Simulation summary

[r2SCAN + T-matrix and Boltzmann transport] cubic diamond (C), substitutional Te, defect charge +1, spin moment 1 μ_B, 1×10²⁰ defects per cm³, phonon-electron scattering not included (remark: this method missed its lab check on dopants that give free carriers; leaves out scattering by the defect's spin or reorientation): avg. phonon-defect scattering rate (ΔIFC only, f = 4 THz) = 2.6 ns⁻¹, avg. phonon-defect scattering rate (ΔIFC only, f = 6 THz) = 22 ns⁻¹, avg. phonon-defect scattering rate (ΔIFC only, f = 8 THz) = 180 ns⁻¹, avg. phonon-defect scattering rate (ΔIFC only, f = 12 THz) = 210 ns⁻¹, avg. phonon-defect scattering rate (ΔIFC only, f = 16 THz) = 150 ns⁻¹, avg. phonon-defect scattering rate (ΔIFC only, f = 24 THz) = 120 ns⁻¹
[HSE06 (partly with r2SCAN force constants) + T-matrix and Boltzmann transport] zinc-blende GeSi [F-43m], Rh on Si's site, ordered model, neutral, 1 unpaired electron, 1e20 defects/cm³ (remark: the same calculation in r2SCAN missed its lab check; leaves out scattering by the defect's spin or reorientation; rough, as its electronic state depends on the k-points; the real, disordered material conducts heat much less well): avg. phonon-defect scattering rate (ΔIFC only, f = 0.5 THz) = 0.72 ns⁻¹, avg. phonon-defect scattering rate (ΔIFC only, f = 1 THz) = 50 ns⁻¹, avg. phonon-defect scattering rate (ΔIFC only, f = 1.5 THz) = 260 ns⁻¹, avg. phonon-defect scattering rate (ΔIFC only, f = 2 THz) = 51 ns⁻¹, avg. phonon-defect scattering rate (ΔIFC only, f = 3 THz) = 84 ns⁻¹, avg. phonon-defect scattering rate (ΔIFC only, f = 4 THz) = 82 ns⁻¹
[HSE06 (partly with r2SCAN force constants) + T-matrix and Boltzmann transport] α-Ga2O3 [#167], Al in an interstitial position, q = +3, n_def = 1 × 10²⁰ cm⁻³, no scattering by free carriers (remark: the same calculation in r2SCAN missed its lab check on dopants that give free carriers; the defect's scattering is probably a little low): avg. phonon-defect scattering rate (ΔIFC only, f = 1.5 THz) = 13 ns⁻¹, avg. phonon-defect scattering rate (ΔIFC only, f = 2 THz) = 46 ns⁻¹, avg. phonon-defect scattering rate (ΔIFC only, f = 3 THz) = 290 ns⁻¹, avg. phonon-defect scattering rate (ΔIFC only, f = 4 THz) = 180 ns⁻¹, avg. phonon-defect scattering rate (ΔIFC only, f = 6 THz) = 160 ns⁻¹, avg. phonon-defect scattering rate (ΔIFC only, f = 8 THz) = 230 ns⁻¹
[HSE06 (partly with r2SCAN force constants) + T-matrix and Boltzmann transport] cubic BAs, Cl substitutional on As, q = +2, n_def = 1 × 10²⁰ cm⁻³, no scattering by free carriers (remark: the same calculation in r2SCAN missed its lab check on dopants that give free carriers; from a small supercell, whose images affect the defect strongly; rough, as an atom is too loosely held to be harmonic): avg. phonon-defect scattering rate (ΔIFC only, f = 1.5 THz) = 61 ns⁻¹, avg. phonon-defect scattering rate (ΔIFC only, f = 2 THz) = 80 ns⁻¹, avg. phonon-defect scattering rate (ΔIFC only, f = 3 THz) = 100 ns⁻¹, avg. phonon-defect scattering rate (ΔIFC only, f = 4 THz) = 37 ns⁻¹, avg. phonon-defect scattering rate (ΔIFC only, f = 6 THz) = 60 ns⁻¹, avg. phonon-defect scattering rate (ΔIFC only, f = 8 THz) = 71 ns⁻¹
[PBEsol (partly with r2SCAN force constants) + T-matrix and Boltzmann transport] ZnInGaO4 [#160], Gd substitutional on Ga, modeled as ordered, uncharged defects at 1E20/cm³ (remark: the same calculation in r2SCAN missed its lab check; the real, disordered material conducts heat much less well): avg. phonon-defect scattering rate (ΔIFC only, f = 0.5 THz) = 0.0056 ns⁻¹, avg. phonon-defect scattering rate (ΔIFC only, f = 1 THz) = 0.10 ns⁻¹, avg. phonon-defect scattering rate (ΔIFC only, f = 1.5 THz) = 0.68 ns⁻¹, avg. phonon-defect scattering rate (ΔIFC only, f = 2 THz) = 7.4 ns⁻¹, avg. phonon-defect scattering rate (ΔIFC only, f = 3 THz) = 35 ns⁻¹, avg. phonon-defect scattering rate (ΔIFC only, f = 4 THz) = 41 ns⁻¹
[HSE06 (partly with r2SCAN force constants) + T-matrix and Boltzmann transport] hexagonal InN, Fe in an interstitial position, defect conc. 1E20/cm3, q = +2, 4 unpaired e⁻, excl. free-carrier scattering (remark: the same calculation in r2SCAN missed its lab check on dopants that give free carriers; the defect's scattering is probably a little low; leaves out scattering by the defect's spin or reorientation): avg. phonon-defect scattering rate (ΔIFC only, f = 0.5 THz) = 0.011 ns⁻¹, avg. phonon-defect scattering rate (ΔIFC only, f = 1 THz) = 0.24 ns⁻¹, avg. phonon-defect scattering rate (ΔIFC only, f = 1.5 THz) = 1.7 ns⁻¹, avg. phonon-defect scattering rate (ΔIFC only, f = 2 THz) = 9.7 ns⁻¹, avg. phonon-defect scattering rate (ΔIFC only, f = 3 THz) = 84 ns⁻¹, avg. phonon-defect scattering rate (ΔIFC only, f = 4 THz) = 90 ns⁻¹
[HSE06 (partly with r2SCAN force constants) + T-matrix and Boltzmann transport] cubic InP [#216], N in an interstitial position, uncharged, spin moment 1 μ_B per defect, 1e20 defects per cm³ (remark: the same calculation in r2SCAN missed its lab check; leaves out scattering by the defect's spin or reorientation; from a small supercell, whose images affect the defect strongly; rough, as an atom is too loosely held to be harmonic): avg. phonon-defect scattering rate (ΔIFC only, f = 0.5 THz) = 0.067 ns⁻¹, avg. phonon-defect scattering rate (ΔIFC only, f = 1 THz) = 1.8 ns⁻¹, avg. phonon-defect scattering rate (ΔIFC only, f = 1.5 THz) = 49 ns⁻¹, avg. phonon-defect scattering rate (ΔIFC only, f = 2 THz) = 48 ns⁻¹, avg. phonon-defect scattering rate (ΔIFC only, f = 3 THz) = 53 ns⁻¹
[HSE06 (partly with r2SCAN force constants) + T-matrix and Boltzmann transport] cubic InAs [#216], Zn in an interstitial position, q = +2, n_def = 1 × 10²⁰ cm⁻³, no scattering by free carriers (remark: the same calculation in r2SCAN missed its lab check on dopants that give free carriers; the defect's scattering is probably a little low): avg. phonon-defect scattering rate (ΔIFC only, f = 0.5 THz) = 0.020 ns⁻¹, avg. phonon-defect scattering rate (ΔIFC only, f = 1 THz) = 1.4 ns⁻¹, avg. phonon-defect scattering rate (ΔIFC only, f = 1.5 THz) = 50 ns⁻¹, avg. phonon-defect scattering rate (ΔIFC only, f = 2 THz) = 42 ns⁻¹